Task: estimate the HSE06 hybrid DFT result for interstitial O near the a-HfO2/a-In2O3 interface (1.4 Å into the amorphous In2O3 from interface 1, bonded to 2 In + 1 O at charge +2, bonded to 4 In at charge -2) (remark: one site in one model; a metastable level; the glass itself may hold the carrier; its depth differs with its charge; this method missed its lab check).
Answer: transition level above valence band of amorphous In2O3 (+1/0) 0.93 eV, transition level below conduction band of amorphous In2O3 (+1/0) 1.11 eV, transition level above valence band of amorphous HfO2 (+1/0) 1.20 eV and transition level below conduction band of amorphous HfO2 (+1/0) 4.35 eV